Task: estimate the r2SCAN+D3(BJ) result for a sheet of gray As (space group R-3m) (4 layers).
Answer: calculated energy gap 0.00 eV
Measurements on bulk As (amorphous) find a band gap of 1.18 eV (300 K).

Task: estimate the MVS result for cerium at the lanthanum position (Ce_La) in infinite-layer NiLaO2 (1-in-8 replacement) (remark: doubtful).
Answer: average DOS within approximately ±0.4 eV of the Fermi level 0.289 states/eV per atom, spin polarization around the Fermi energy -24.94 %, net magnetic moment of the simulation cell (spin only) 6.074 Bohr magnetons and largest local magnetic moment (spin contribution) 0.892 Bohr magnetons

Q: What does r²SCAN give for the (11-20) face of trigonal GaInTe (space group P3m1, no. 156) (film 10.4 angstroms in thickness)?
A: The average DOS within approximately ±0.2 eV of the Fermi level is 0.268 states/eV per atom.

Q: What does HISS give for the (010) surface of Ga3Al2N2P3 (space group Cm) (7.1 Å film)?
A: The ionization potential is 6.25 eV.

Q: What does AM05 give for cubic CrNb3 (space group Fm-3m, no. 225)?
A: The average DOS within approximately ±0.4 eV of the Fermi level is 1.248 states/eV per atom.

Task: estimate the HSE06 result for manganese at the ruthenium position (Mn_Ru) (site 2 of 2) in orthorhombic Ru2Si (space group Pnma, no. 62) (1-in-16 replacement).
Answer: average DOS within approximately ±0.4 eV of the Fermi level 0.465 states/eV per atom, spin polarization around the Fermi energy 0.72 %, net magnetic moment of the simulation cell (spin only) 2.641 Bohr magnetons and largest local magnetic moment (spin contribution) 3.760 Bohr magnetons

Task: estimate the r²SCAN result for AgAu3Hg4S4 (space group P-1).
Answer: Debye characteristic temperature from elastic data 90.79 K

Task: estimate the r²SCAN result for bismuth at the tellurium position (Bi_Te) (site 1 of 2) in rhombohedral LaCsTe2 (space group R3m, no. 160) (1-in-14 replacement).
Answer: length of lattice vector a 4.774 Å, lattice parameter c 26.98 Å, average bond length at the dopant site (3 nearest neighbors) 3.322 Å and relative change in volume per atom 0.680 %

Task: estimate the optB88-vdW+U result for O substituting for B in tetragonal Fe2B (space group I4/mcm) (25% O).
Answer: average DOS within approximately ±0.4 eV of the Fermi level 0.318 states/eV per atom, spin polarization around the Fermi energy -29.60 %, net magnetic moment of the simulation cell (spin only) 22.46 Bohr magnetons and largest local magnetic moment (spin contribution) 2.937 Bohr magnetons

Q: What does HISS give for Ba2EuCu6Al3 (space group C2/m)?
A: The magnetic moment per atom is 0.68 μB per atom.

Task: estimate the HSE06 result for trigonal HgLiRbF6 (space group P312, no. 149).
Answer: average DOS within approximately ±0.2 eV of the Fermi level 0.910 states/eV per atom

Q: What does HSE06 give for a neutral ruthenium monovacancy (V_Ru) in cubic Ir3Ru (space group Pm-3m, no. 221) (calculated in a cell of 32 atoms)?
A: The average DOS within approximately ±0.4 eV of the Fermi level is 0.658 states/eV per atom.

Task: estimate the HSE06 result for trigonal Mn2CdBr6 (space group P-31m, no. 162).
Answer: magnetic moment per atom 1.11 μB per atom

Q: What does MACE-MPA-0 (machine-learned potential) give for tetragonal AgYCa2 (space group P4mm, no. 99)?
A: The formation enthalpy is -0.14 eV per atom.

Q: What does PET-MAD-S 1.6 (machine-learned potential) give for I substituting for Se (next to 1 Pt and 2 Ti) in TiPtS2Se2 (space group Pm) (1 in 8) (remark: doubtful: it includes the strain energy of another functional's geometry)?
A: The energy of substitution is 0.22 eV.

Q: What does optPBE-vdW give for the (001) face of foordite (Nb2SnO6) (film 11.1 angstroms in thickness)?
A: The calculated energy gap is 2.40 eV.
Measurements on bulk Nb2SnO6 (C2/c) find an optical gap of 2.3 eV (powder, diffuse reflectance).

Task: estimate the r²SCAN result for orthorhombic GaLaCa2N (space group Cmmm, no. 65).
Answer: average DOS within approximately ±0.4 eV of the Fermi level 0.763 states/eV per atom

Task: estimate the r2SCAN+rVV10 result for a neutral S vacancy (next to 2 Cd and 4 Pb) in PbCdSTe (space group Pmm2) (32-atom cell).
Answer: calculated E_LUMO − E_HOMO 0.000 eV

Task: estimate the SCAN+rVV10 result for monoclinic Au3AgCa2Si2S8 (space group P2, no. 3).
Answer: electron effective mass m* 0.31 m_e

Task: estimate the TM result for tin at the germanium position (Sn_Ge) (next to 3 Ir) in hexagonal PdIrMg4Ge2 (space group P-6m2, no. 187) (12.5% Sn doping).
Answer: average DOS within approximately ±0.4 eV of the Fermi level 0.205 states/eV per atom

Q: What does GGA-PBEsol give for a neutral Nb-on-Al antisite (site 3 of 5) in Nb2MoAl9 (space group C2/m) (36-atom cell)?
A: The average DOS within approximately ±0.4 eV of the Fermi level is 0.391 states/eV per atom, the net magnetic moment of the simulation cell (spin only) is 0.000 Bohr magnetons and the largest local magnetic moment (spin contribution) is 0.000 Bohr magnetons.

Q: What does BEEF-vdW give for the (010) face of orthorhombic Sc2Te3 (space group Immm, no. 71) (film 14.4 angstroms in thickness)?
A: The ionization potential is 5.16 eV.

Q: What does LDA give for a two-dimensional (2D) nanosheet of orthorhombic HRhS2 (space group Pmn21, no. 31) (2 layers thick)?
A: The electron affinity (EA) is 4.93 eV.

Task: estimate the GGA-PBEsol result for a (001) film of TaSn (about 11 Å thick, with Ga for the outermost Sn).
Answer: work function 4.18 eV

Task: estimate the TM result for cubic GaNiCoHf (space group F-43m, no. 216).
Answer: average DOS within approximately ±0.4 eV of the Fermi level 0.519 states/eV per atom, spin polarization around the Fermi energy -13.55 % and largest local magnetic moment (spin contribution) 1.245 Bohr magnetons

Task: estimate the r²SCAN result for a neutral silicon monovacancy (V_Si) in hexagonal Hf4C2SiGe (space group P-6m2, no. 187) (calculated in a cell of 32 atoms).
Answer: average outward breathing displacement of the defect's nearest neighbours -0.021 Å and maximum atomic displacement in the host lattice 0.112 Å

Q: What does HSE06 give for oxygen at the nitrogen position (O_N) (site 2 of 3) in triclinic MoCa2N3 (space group P-1, no. 2) (1-in-18 replacement)?
A: The energy of substitution is -1.18 eV.

Q: What does PBEsol+DMFT give for C54 TiSi2 (space group Fddd)?
A: The largest persistent d-electron local moment in the paramagnet is 0.047 Bohr magnetons and the maximum equal-time d-shell moment is 1.637 Bohr magnetons.

Q: What does GGA-PBEsol give for a film with its surfaces parallel to the (311) planes of Al2Pt (with a thickness of about 7 Å)?
A: The average DOS within approximately ±0.2 eV of the Fermi level is 0.535 states/eV per atom.

Q: What does r²SCAN give for Li substituting for Pd (site 2 of 2) in CoPd3 (space group I4/mmm) (1 in 24)?
A: The length of lattice vector a is 3.831 Å, the lattice parameter c is 7.734 Å, the average bond length at the dopant site (12 nearest neighbors) is 2.691 Å and the relative change in volume per atom is -0.130 %.

Task: estimate the r²SCAN result for a film with its surfaces parallel to the (100) planes of Pt7Mg3 (t_film ≈ 14 Å, surface ∥ parent {110}_cubic, outermost Mg → Cd).
Answer: work function 4.58 eV

Task: estimate the r²SCAN result for silicon at the carbon position (Si_C) in tetragonal RhYBC (space group P4/nmm, no. 129) (1-in-8 replacement).
Answer: average DOS within approximately ±0.4 eV of the Fermi level 0.303 states/eV per atom